{"compound": "Cu2Te3Ti", "space_group": "No. 12", "system": "electron transport", "method": "r2SCAN+SOC", "remark": "The undoped crystal's own electrons and holes change the coefficient by 10 μV/K or more up to 10²⁰ per cm³ at 300 K, up to 10²⁰ at 600 K and up to 10²¹ at 900 K, and the second set's often at heavier doping and lower temperature too. Those values, of which some even have their sign reversed, hang on the overlap, and on giving electrons and holes the same relaxation time. r2SCAN can close a real gap. HSE06 gives these bands a gap of 0.32 eV", "Seebeck coefficient at 900 K (doping 1e+18 per cm³) [μV/K]": 30, "Seebeck coefficient at 900 K (doping 1e+19 per cm³) [μV/K]": 27, "Seebeck coefficient at 900 K (doping 1e+20 per cm³) [μV/K]": -2, "Seebeck coefficient at 900 K (doping 1e+21 per cm³) [μV/K]": -69}